DFT results

HSE06 run on Rb2AsOF5 (I4mm, No. 107) finished: Voigt–Reuss–Hill shear modulus = 7.48 GPa, VRH Young's modulus = 19.69 GPa, c11 = 28.22 GPa, c12 = 12.85 GPa, c13 = 12.99 GPa, c33 = 26.64 GPa